Q: What does r²SCAN+U+rVV10 give for K<sub>2</sub>Co(CO<sub>3</sub>)<sub>2</sub>·4H<sub>2</sub>O [P2<sub>1</sub>/c, no. 14]?
A: The 2p orbital population per C atom (occupied states) is 1.4, the occupied C 2p band center relative to the valence band maximum is -6.08 eV, the 2p orbital population per O atom (occupied states) is 4.9 and the occupied O 2p band center relative to the valence band maximum is -3.89 eV.

Task: estimate the r2SCAN result for intermetallic Hf<sub>2</sub>Ni<sub>6</sub>Al [P-3m1, no. 164].
Answer: N_5d(E<sub>F</sub>) of Hf in states/(eV·Hf atom) 0.48, N_3d(E<sub>F</sub>) of Ni in states/(eV·Ni atom) 0.32 and N_3p(E<sub>F</sub>) of Al in states/(eV·Al atom) 0.22